Computed values

Formula	System	Theory	Remark	Formation enthalpy [eV per atom]
ZrRe2O8	2D sheet	DFT (r2SCAN)	doubtful: it includes the strain energy of another functional's geometry	-2.1